[PBEsol + transition-state theory with r²SCAN vibrations] IrAl₃ (space group P6₃/mmc), Irᵢ (remark: the same calculation in r2SCAN missed its lab check on diffusion in compounds; a lower path may exist; may depend on the cell's size; may not be converged with the cell's size; the crystal distorts easily, so it may depend on the cell): log10 of the basal-plane defect diffusion coefficient in cm²/s at 300 °C = -10.4
[RPBE + transition-state theory with r²SCAN vibrations] TiSi₂ (space group Fddd), Siᵢ, axes labelled so that c > b > a (remark: the same calculation in r2SCAN missed its lab check on diffusion in compounds): log10 of the defect diffusion coefficient along the c axis in cm²/s at 300 °C = -5.1
[RPBE + transition-state theory with r²SCAN vibrations] the Si vacancy on Si-terminated B20 RhSi(110), ideal cut, lowest-energy termination (remark: the same calculation in r2SCAN missed its lab check on pure metals' adatoms): log10 of the defect diffusivity along [001] in cm²/s at 300 °C = -15.3, base-10 logarithm of the surface mass-transport coefficient δD in cm³ s⁻¹ in the [001] direction at 100 °C, stoichiometric material = -38.7, base-10 logarithm of the surface mass-transport coefficient δD in cm³ s⁻¹ in the [001] direction at 300 °C, stoichiometric material = -28.7, base-10 logarithm of the surface mass-transport coefficient δD in cm³ s⁻¹ in the [001] direction at 400 °C, stoichiometric material = -25.9
[RPBE + transition-state theory with r²SCAN vibrations] adsorbed atomic Ti on Al-terminated Al₃Ti(001) (D0_22 structure), bulk-terminated, minimum-surface-energy termination (remark: the same calculation in r2SCAN missed its lab check on pure metals' adatoms; its lowest form is Ti on Al's site plus Al adatom; uses lower magnetic states in which it wasn't relaxed): log10 D_defect (cm²/s) at 300 °C = -16.4, log₁₀ δD (surface mass transport, cm³/s, 100 °C, stoichiometric) = -51.2, log₁₀ δD (surface mass transport, cm³/s, 300 °C, stoichiometric) = -36.4, log₁₀ δD (surface mass transport, cm³/s, 400 °C, stoichiometric) = -32.2